Calculated properties

At the PBEsol+U level, Be substituting for Cu in MgCu2SiSe4 (space group Pmn21) (1 in 8) shows a theoretical widest gap near the Fermi level of 1.114 eV and a theoretical gap between filled and empty levels of 0.000 eV.

At the r²SCAN level, TiRh5Ga4 (110) (space group P4/mmm) (4.2 Å film) shows a work function of 4.63 eV.

At the PBEsol+D3 level, a sheet of Sn3S4Se2 shows an ionization potential of 6.26 eV.

At the rev-vdW-DF2 level, a neutral Rh vacancy in Ba2RuRhGe2 (space group P-4m2) (24-atom cell) shows a density of states within about 0.4 eV of the Fermi level of 0.655 states/eV per atom.

According to HSE, a neutral Hf-on-Mg antisite (site 1 of 3) in Mg5HfAu6 (space group P-1) (24-atom cell, from the pure elements) (remark: doubtful: it includes the strain energy of another functional's geometry) has a formation energy of 0.61 eV.

According to r2SCAN+D3(BJ), Y2Al3Si2 (100) (space group C2/m) (19.8 Å film) has a work function of 3.68 eV.

At the PET-OMat-S (machine-learned potential) level, TiCoGe2 (space group P4/nmm) shows an elastic constant C44 of 79.83 GPa, a Poisson's ratio (Hill average) of 0.247, a longitudinal speed of sound in a polycrystal of 5.530 km/s, a transverse speed of sound in a polycrystal of 3.204 km/s and an elastic Debye temperature of 432.5 K.

At the r²SCAN level, Mg at the Cu position in CaLaCuSe2Te (space group Cmcm) (1 in 6) shows a lattice constant a of 4.167 Å, a lattice constant b of 13.81 Å, a lattice constant c of 11.83 Å, a mean distance from the doped site to its 4 nearest neighbours of 2.617 Å and a change in volume per atom of 1.607 %.

At the PET-OMat-S (machine-learned potential) level, I at the Te position (site 1 of 2) in Y8GeP3Te4 (space group R-3m) (1 in 8) shows a substitution energy of 0.92 eV.

At the PET-OMat-S (machine-learned potential) level, Au2Cu3InSn6 (10-10) (space group P-3m1) (7.4 Å film) shows a surface energy of 0.52 J/m².

At the r²SCAN level, a neutral W-on-Co antisite in WCoPt (space group Imm2) (27-atom cell, from the pure elements) shows a formation energy of 1.13 eV.

At the r2SCAN-L level, Al at the Si position in ε-FeSi-type nickel monosilicide (1 in 16) (remark: doubtful: it includes the strain energy of another functional's geometry) shows a substitution energy of -1.22 eV.